Simulation summary

compound & space group & case & method & remark & result \\
\hline
(2×2) phase of fcc-site O on Ir(111) at 1/4 ML coverage & - & W atom (in Cl3OW; bonded to O and 3 Cl, and to O and Ir of the surface) of reacted WOCl4 (split into Cl3OW (on Ir and O) and Cl (on Ir)), at a coverage of 0.98/nm² & PBEsol ΔSCF on r2SCAN+rVV10 geometries & its lab check passed, but had no case like this; its calibration, in a metal, may not carry over; other products may be lower; less sure for a transition metal in a compound & E$_B$(W 4f7/2) (E$_F$ = 0, calibrated to one experimental line) 33.35 eV \\
decomposition of adsorbed RuO(OH) to adsorbed RuO and adsorbed OH on Al/Ru-terminated RuAl(110) & - & - & RPBE//rev-vdW-DF2 & - & intrinsic activation energy of the surface step, from the adsorbed reactant 0.61 eV \\
tetragonal BaTiO3 & P4mm & Sc on Ba's site & DD-RSH-CAM & the perfect host is probably unstable at 0 K; a further charge may be stable; this method missed its lab check & upper limit of the stable charge-state range 1 e; minimum stable charge q$_{min}$ 0.00 e \\
orthorhombic dinickel silicide & Pnma & interstitial bromine, metastable kick-out configuration, Br on an Si site, neighbours 10 Ni and 1 Si, displaced Si forms an Si-on-Ni antisite, Ni relaxed off-lattice, 0.19 Å from nearest ideal Si site & r2SCAN+rVV10 on rescaled r2SCAN geometries & not checked against measurements; the whole cell distorts with the interstitial, so it may depend much on the cell's size; the small cell strains the interstitial, raising its energy & ΔE above r2SCAN's most stable configuration (Br with 9 Ni and 1 Si nearest neighbours, host Si and Ni off their lattice sites), no ZPE 0.06 eV \\